Computed values

We ran HSE06 ΔSCF on r2SCAN+rVV10 geometries on a C atom (in C12H14O3Y; bonded to 3 C and Y; C-C 1.41 to 1.50 Å, C-Y 2.69 Å) of the adsorbed product of the step O-Y(MeCp)2* + O3 → O-Y(MeCp)(MeCpO3)* (earlier: Y(MeCp)3 binds at O-H and loses MeCp as MeCpH) on (101) face of alpha-cristobalite SiO2 carrying 4.9 hydroxyls per square nanometre as single silanols (surface coverage 0.61 nm⁻²) (remark: not checked against measurements; the product may have lower forms) and found that its core-level C 1s binding-energy shift (relative to C bonded to 3 C and Y in gaseous Y(MeCp)3) is -0.15 eV.
We ran PBEsol ΔSCF on r2SCAN+rVV10 geometries on a C atom (bonded to H and 2 C; one of 3 alike) of intact adsorbed MgCp2 on fluorinated (-111) face of monoclinic-phase HfO2 carrying 18.3 fluorine atoms per square nanometer (surface coverage 0.76 nm⁻²) (remark: not checked against measurements; the surface is metastable, as it has a lower form; partly dissociated, with a bond stretched by over 18%; a bond of the surface opens; less sure, as electrons probably drifted into a level that the hole pulls down) and found that its core-level C 1s binding-energy shift (relative to C bonded to H, 2 C and Mg in gaseous MgCp2) is 0.90 eV.
We ran r2SCAN ΔSCF on r2SCAN+rVV10 geometries on a C atom (bonded to 2 H, N and C; C-N 1.46 Å, C-C 1.53 Å; one of 3 alike) of intact adsorbed Hf(NEtMe)4 on bare β-Si3N4(0001) (coverage 0.67 per nm²) (remark: not checked against measurements; the surface is metastable, as it has a lower form; partly dissociated, with a bond stretched by over 18%) and found that its core-level C 1s binding-energy shift (relative to C bonded to 2 H, N and C in gaseous Hf(NEtMe)4) is 0.43 eV, its initial-state part of the C 1s shift (relative to C bonded to 2 H, N and C in gaseous Hf(NEtMe)4) is 1.43 eV and its final-state (screening) part of the C 1s shift (relative to C bonded to 2 H, N and C in gaseous Hf(NEtMe)4) is -1.00 eV.
We ran HSE06 ΔSCF on r2SCAN+rVV10 geometries on a C atom (in a molecule with no bond to the surface; bonded to 3 H and Si; one of 6 alike) of intact adsorbed SiMe3(NHSiMe3) on α-Al2O3 (0001) (hydroxylated, bridging OH: 15.3 nm⁻²) (surface coverage 0.73 nm⁻²) (remark: not checked against measurements) and found that its core-level C 1s binding-energy shift (relative to C bonded to 3 H and Si in gaseous SiMe3(NHSiMe3)) is -1.13 eV.
When a C atom (in C3H9Si; bonded to 3 H and Si; one of 3 alike) of the adsorbed product of the step O-H* + SiMe3(NMe2) → O-SiMe3* + HNMe2 on hydroxylated monoclinic ZrO2(001), with 7.5 bridging OH per nm² (coverage 0.93 per nm²) is calculated with HSE06 ΔSCF on r2SCAN+rVV10 geometries (remark: not checked against measurements; the product may have lower forms), the core-level C 1s binding-energy shift (relative to C bonded to 3 H and Si in gaseous SiMe3(NMe2)) is -0.72 eV.